Q: What does r2SCAN+rVV10 give for the strontium yttrium protactinium arsenide Sr$_2$YPaAs$_4$ (P2/m)?
A: The density-of-states mass of conduction electrons is 0.57 m0, the CB effective density of states at room temperature is 1.1e+19 per cm³, the energy separation to the next conduction band is 0.02 eV, the hole effective mass m$_h$* is 0.49 m0, the valence band DOS mass is 0.77 m0 and the N$_v$ at room temperature is 1.7e+19 per cm³.

Task: estimate the r2SCAN+rVV10 result for C$_{15}$H$_{15}$IN$_2$O$_4$ (Cc).
Answer: density-of-states mass of conduction electrons 13 m0, CB effective density of states at room temperature 1.2e+21 per cm³, energy separation to the next conduction band 0.00 eV, hole effective mass m$_h$* 11 m0, valence band DOS mass 11 m0 and N$_v$ at room temperature 9.5e+20 per cm³

Q: What does r2SCAN+rVV10 give for the thallium indium gallium iodide Tl$_2$InGaI$_4$ (P2/m)?
A: The density-of-states mass of conduction electrons is 0.39 m0, the CB effective density of states at room temperature is 6e+18 per cm³, the energy separation to the next conduction band is 0.01 eV, the hole effective mass m$_h$* is 0.30 m0, the valence band DOS mass is 0.36 m0 and the N$_v$ at room temperature is 5.4e+18 per cm³.

Task: estimate the r2SCAN result for Cm$_2$O$_2$(SO$_4$) (C2/c).
Answer: density-of-states mass of conduction electrons 4.6 m0, CB effective density of states at room temperature 2.4e+20 per cm³, energy distance to the next-lowest conduction band with the same spin orientation 0.03 eV, hole effective mass m$_h$* 4.1 m0, valence band DOS mass 6.6 m0 and N$_v$ at room temperature 4.2e+20 per cm³

Task: estimate the r2SCAN result for manganese selenogallate (I-4).
Answer: density-of-states mass of conduction electrons 0.37 m0, CB effective density of states at room temperature 5.8e+18 per cm³, energy distance to the next-lowest conduction band with the same spin orientation 0.40 eV, hole effective mass m$_h$* 1.7 m0, valence band DOS mass 2.6 m0 and N$_v$ at room temperature 1e+20 per cm³

Task: estimate the r2SCAN+rVV10 result for C$_{17}$H$_{13}$NOS$_2$ (P-1).
Answer: density-of-states mass of conduction electrons 5.2 m0, CB effective density of states at room temperature 3e+20 per cm³, energy separation to the next conduction band 0.19 eV, hole effective mass m$_h$* 3.6 m0, valence band DOS mass 4.5 m0 and N$_v$ at room temperature 2.4e+20 per cm³

Q: What does r2SCAN+rVV10 give for Cu$_2$Ga$_2$Te$_3$Se (C2)?
A: The density-of-states mass of conduction electrons is 0.086 m0, the CB effective density of states at room temperature is 6.3e+17 per cm³, the energy separation to the next conduction band is 0.91 eV, the hole effective mass m$_h$* is 0.47 m0, the valence band DOS mass is 0.67 m0 and the N$_v$ at room temperature is 1.4e+19 per cm³.

Q: What does r2SCAN give for Na6PdF12 (P-1)?
A: The density-of-states mass of conduction electrons is 17 m0, the CB effective density of states at room temperature is 1.7e+21 per cm³, the energy distance to the next-lowest conduction band with the same spin orientation is 0.29 eV, the valence band DOS mass is 23 m0, the N$_v$ at room temperature is 2.7e+21 per cm³ and the separation of the two highest valence bands in the VBM spin channel is 0.05 eV.

Task: estimate the r2SCAN result for Li3AlGeO5 (Pna21).
Answer: density-of-states mass of conduction electrons 0.51 m0, CB effective density of states at room temperature 9.2e+18 per cm³, energy separation to the next conduction band 0.47 eV, hole effective mass m$_h$* 13 m0, valence band DOS mass 17 m0 and N$_v$ at room temperature 1.7e+21 per cm³

Task: estimate the r2SCAN+rVV10 result for the yttrium rhodium bromide Y$_7$RhBr$_{12}$ (R-3).
Answer: density-of-states mass of conduction electrons 6.9 m0, CB effective density of states at room temperature 4.5e+20 per cm³, energy separation to the next conduction band 0.13 eV, hole effective mass m$_h$* 1.9 m0, valence band DOS mass 5.5 m0 and N$_v$ at room temperature 3.3e+20 per cm³

Task: estimate the r2SCAN result for tetragonal tungsten bronze K$_2$YNb$_5$O$_{15}$.
Answer: density-of-states mass of conduction electrons 2.8 m0, CB effective density of states at room temperature 1.2e+20 per cm³, energy separation to the next conduction band 0.00 eV, hole effective mass m$_h$* 4.4 m0, valence band DOS mass 6.3 m0 and N$_v$ at room temperature 4e+20 per cm³

Task: estimate the r2SCAN result for LiTl2VO4 (Cmc21).
Answer: density-of-states mass of conduction electrons 2.6 m0, CB effective density of states at room temperature 1e+20 per cm³, energy separation to the next conduction band 0.12 eV, hole effective mass m$_h$* 2.3 m0, valence band DOS mass 5.7 m0 and N$_v$ at room temperature 3.5e+20 per cm³

Q: What does r2SCAN+rVV10 give for Rb2(N3)I (P4/mbm)?
A: The density-of-states mass of conduction electrons is 0.92 m0, the CB effective density of states at room temperature is 2.2e+19 per cm³, the energy separation to the next conduction band is 0.12 eV, the hole effective mass m$_h$* is 2.7 m0, the valence band DOS mass is 7.6 m0 and the N$_v$ at room temperature is 5.3e+20 per cm³.

Q: What does r2SCAN+rVV10 give for CsCrP$_2$TeS$_6$ (C2)?
A: The density-of-states mass of conduction electrons is 6.6 m0, the CB effective density of states at room temperature is 4.3e+20 per cm³, the energy distance to the next-lowest conduction band with the same spin orientation is 0.02 eV, the hole effective mass m$_h$* is 2.0 m0, the valence band DOS mass is 2.3 m0 and the N$_v$ at room temperature is 8.7e+19 per cm³.

Q: What does r2SCAN give for the silver tin vanadium oxide AgSnVO$_5$ (C2/c)?
A: The density-of-states mass of conduction electrons is 1.3 m0, the CB effective density of states at room temperature is 3.8e+19 per cm³, the energy separation to the next conduction band is 0.70 eV, the hole effective mass m$_h$* is 6.5 m0, the valence band DOS mass is 12 m0 and the N$_v$ at room temperature is 1e+21 per cm³.

Q: What does r2SCAN+U give for AgMnF6 (P-1)?
A: The density-of-states mass of conduction electrons is 2.8 m0, the CB effective density of states at room temperature is 1.2e+20 per cm³, the energy distance to the next-lowest conduction band with the same spin orientation is 2.15 eV, the exchange splitting between the conduction band minima of the two spin channels is 2.69 eV, the hole effective mass m$_h$* is 12 m0 and the valence band DOS mass is 6.9 m0.